Simulation summary

At the transition-state theory on RPBE with r2SCAN+rVV10's prefactor level, a single Zn adatom at a close-packed step of Cu(100) (remark: the same calculation in r2SCAN+rVV10 missed its lab check on barriers) shows an intralayer hop rate per path on the terrace, 25 °C of 1.4e+08 s⁻¹, an intralayer hop rate per path on the terrace, 100 °C of 1.1e+09 s⁻¹, an intralayer hop rate per path on the terrace, 250 °C of 1.2e+10 s⁻¹ and an intralayer hop rate per path on the terrace, 400 °C of 4.3e+10 s⁻¹.

According to transition-state theory on r2SCAN+rVV10 with PBEsol's prefactor, an isolated Mg atom adsorbed at the B-type ledge of Pd(111) (triangular microfacet geometry) (remark: this method missed its lab check on barriers; the slab's magnetism may be an artefact) has an intralayer hop rate per path on the terrace, 25 °C of 6.3e+10 s⁻¹ and an intralayer hop rate per path on the terrace, 100 °C of 1.4e+11 s⁻¹.

According to transition-state theory on r2SCAN+rVV10 with PBEsol's prefactor, a single Sb atom adsorbed at a close-packed step of Rh(100) (remark: this method missed its lab check on barriers; the program warned about an electronic state; the slab's magnetism may be an artefact) has an intralayer hop rate per path on the terrace, 25 °C of 3.6e-06 s⁻¹, an intralayer hop rate per path on the terrace, 100 °C of 0.014 s⁻¹, an intralayer hop rate per path on the terrace, 250 °C of 170 s⁻¹ and an intralayer hop rate per path on the terrace, 400 °C of 33000 s⁻¹.